First-principles data

[DFT-r2SCAN] CuGePSe (space group R3m, #160): CIELAB lightness L* = 64, a* (CIELAB colour) = -3, CIE b* = -4, chroma in the CIE L*a*b* colour space = 5
[DFT-r2SCAN] Hf6RuZn (space group I4/mmm, #139): CIELAB lightness L* = 80, a* (CIELAB colour) = 1, CIE b* = 4, chroma in the CIE L*a*b* colour space = 4
[DFT-r2SCAN] SrAl12 (space group I4/mmm, #139): CIELAB lightness L* = 94, a* (CIELAB colour) = 0.00, CIE b* = -1, chroma in the CIE L*a*b* colour space = 1
[DFT-r2SCAN] ScPt2Al (space group Fm-3m, #225): CIELAB lightness L* = 78, a* (CIELAB colour) = 14, CIE b* = 30, chroma in the CIE L*a*b* colour space = 33
[DFT-r2SCAN] YNi5Al7 (space group Imm2, #44): CIELAB lightness L* = 75, a* (CIELAB colour) = 3, CIE b* = -1, chroma in the CIE L*a*b* colour space = 3
[DFT-r2SCAN] Ta6W (space group R-3, #148): CIELAB lightness L* = 72, a* (CIELAB colour) = 2, CIE b* = -2, chroma in the CIE L*a*b* colour space = 3
[DFT-r2SCAN] TaVB4 (space group Immm): CIELAB lightness L* = 84, a* (CIELAB colour) = 0.00, CIE b* = 14, chroma in the CIE L*a*b* colour space = 14
[DFT-r2SCAN] LaRh5As2 (space group Immm): CIELAB lightness L* = 80, a* (CIELAB colour) = -1, CIE b* = 2, chroma in the CIE L*a*b* colour space = 2
[DFT-r2SCAN] YRhPd4 (space group Cmmm, #65): CIELAB lightness L* = 82, a* (CIELAB colour) = 1, CIE b* = 1, chroma in the CIE L*a*b* colour space = 2
[DFT-r2SCAN] La3Ni2B2N3 (space group I4/mmm, #139): CIELAB lightness L* = 64, a* (CIELAB colour) = -6, CIE b* = -2, chroma in the CIE L*a*b* colour space = 6
[DFT-r2SCAN] Mg3TiIr2 (space group Fd-3m, #227): CIELAB lightness L* = 79, a* (CIELAB colour) = -1, CIE b* = -6, chroma in the CIE L*a*b* colour space = 6
[DFT-r2SCAN] IrO3 (space group R-3c, #167): CIELAB lightness L* = 70, a* (CIELAB colour) = 0.00, CIE b* = -9, chroma in the CIE L*a*b* colour space = 9
[DFT-r2SCAN] Zr4CuZn (space group P4/mcc): CIELAB lightness L* = 81, a* (CIELAB colour) = 0.00, CIE b* = 4, chroma in the CIE L*a*b* colour space = 4
[DFT-r2SCAN] Hf4GaBi (space group I422, #97): CIELAB lightness L* = 73, a* (CIELAB colour) = 1, CIE b* = -1, chroma in the CIE L*a*b* colour space = 2
[DFT-r2SCAN] MgRhAl11 (space group C2/m, #12): CIELAB lightness L* = 91, a* (CIELAB colour) = 0.00, CIE b* = 0.00, chroma in the CIE L*a*b* colour space = 0.00
[DFT-r2SCAN] RuRh (space group P-3m1, #164): CIELAB lightness L* = 88, a* (CIELAB colour) = -1, CIE b* = -1, chroma in the CIE L*a*b* colour space = 1